Computed values

1. LaNiRuGe₂ (space group #22): r2SCAN+rVV10 volume 17.9 Å³ per atom
2. FeIr3 (space group P4/mmm), Ca substituting for Ir (site 1 of 2), 1 in 24: DFT (r2SCAN) substitution energy 1.39 eV
3. MgSiO₃ post-perovskite, substitutional Ga on the Si site, 1/6 substitution: hybrid DFT (HSE06) theoretical widest gap near the Fermi level 5.896 eV, theoretical gap between filled and empty levels 0.000 eV, net spin moment of the cell 1 μB, largest spin moment on one atom 0.120 μB [lab value: undoped MgSiO3 (enstatite, Pbca): band gap = 8.8 eV (300 K, normal-incidence specular reflectance)]
4. LiAgScAlSe4 (space group I-4): PET-OMAD-S (machine-learned potential) formation energy -0.99 eV per atom
5. Pd₅Zn (space group #189), neutral missing Pd atom (next to 9 Pd and 3 Zn), 36-atom host supercell: DFT (r2SCAN) mean outward shift of the defect site's first shell of neighbours -0.041 Å, largest shift of a host atom 0.122 Å
6. Ni₂Cu₄Al₉ (space group #164), substitutional Co on the Cu site (next to 8 Al and 3 Ni), 1/12 substitution: vdW-DF2 density of states within about 0.4 eV of the Fermi level 0.247 states/eV per atom
7. HfPdNiAl (space group #164), neutral Pd-on-Hf antisite defect, 32-atom host supercell: r2SCAN+SOC density of states within about 0.4 eV of the Fermi level 0.511 states/eV per atom
8. RuAsSe (space group #4): r2SCAN+rVV10 formation energy -0.53 eV per atom
9. trigonal LiNbO₃, substitutional Au on the Li site, 1/8 substitution: hybrid DFT (HSE06) theoretical widest gap near the Fermi level 3.647 eV, theoretical gap between filled and empty levels 3.647 eV [lab value: undoped LiNbO3 (R3c): optical gap = 3.7 eV (298 K)]
10. TiHf₈ (space group #191): BLYP density of states within about 0.4 eV of the Fermi level 1.089 states/eV per atom
11. CuHg₂GaSe₄ (space group #42): DFT (r2SCAN) theoretical band gap 0.00 eV
12. RbLaSiC₄N₈ (space group #82), neutral interstitial Rb, 30-atom host supercell: hybrid DFT (HSE06) theoretical widest gap near the Fermi level 5.089 eV, theoretical gap between filled and empty levels 0.000 eV
13. ordered YAgSe₀.₇₅S₀.₂₅Te (space group #6): r2SCAN+D3(BJ) hole mass (harmonic mean over directions) 0.797 m_e, energy of mixing from YAgSeTe and YAgSTe in the R-3m structure 3.440 meV/atom
14. BaCeN₂(112̄0) surface (space group #194), 9.1 Å slab: hybrid DFT (HSE06) theoretical smallest direct gap 0.984 eV
15. Mg₄CuGa (space group #97), substitutional Cd on the Mg site, 1/16 substitution: hybrid DFT (HSE06) (remark: doubtful: it includes the strain energy of another functional's geometry) substitution energy 0.04 eV
16. ScOBr (space group #59), two-dimensional (2D) nanosheet, number of layers: 3: r2SCAN+D3(BJ)-ATM mean electron effective mass 1.10 electron masses